Calculated properties

formula	system	functional	remark	reactant-state energy measured from the neutral passivated site and a gas-phase H2S molecule at infinite separation [eV]	transition-state energy relative to the isolated neutral passivated site and gas-phase H2S [eV]	product-state energy referenced to the isolated neutral passivated defect and gaseous H2S [eV]
Si DB with three O nearest neighbours near the Si(001)/SiO2 interface (model #2)	2.6 Å into the amorphous SiO2 from interface 1, total charge 0, reaction: Si-H + H2S → Si-SH + H2	RPBE	one path at one site in one model; not checked against measurements	0.72	3.34	1.19